Compound; Space group; System; Theory; Result
Ni3Si; Pm-3m; Li substituting for Ni, 1 in 24; r²SCAN-L; electronic density of states near the Fermi level (within about 0.4 eV) 0.547 states/eV per atom
orthorhombic USSe; No. 62; -; HSE06; "electronic density of states near the Fermi level (within about 0.4 eV) 0.040 states/eV per atom; spin polarisation of the electronic states near the Fermi level 67.07 %; largest on-site spin moment 1.867 Bohr magnetons"
D022 TaAl3; -; point defect Ni_Ta, 1 in 9; HSE06; electronic density of states near the Fermi level (within about 0.4 eV) 0.144 states/eV per atom
infinite-layer SrCuO2; P4/mmm; Ba substituting for Sr, 1 in 8; TM; electronic density of states near the Fermi level (within about 0.4 eV) 0.193 states/eV per atom
trigonal TaSn2Pt2Se10; No. 164; point defect Sn_Pt^0, 45-atom cell; r²SCAN+D3(BJ); electronic density of states near the Fermi level (within about 0.4 eV) 0.185 states/eV per atom
trigonal YPt2Al3; No. 164; point defect Sn_Al, 1 in 27; HSE06; electronic density of states near the Fermi level (within about 0.4 eV) 0.297 states/eV per atom
tetragonal Rh2NiAl3; No. 123; -; LDA; electronic density of states near the Fermi level (within about 0.4 eV) 0.392 states/eV per atom
trigonal InSb4Te7; No. 164; point defect B_i^0, 36-atom cell; HSE06+D3(BJ); electronic density of states near the Fermi level (within about 0.4 eV) 0.163 states/eV per atom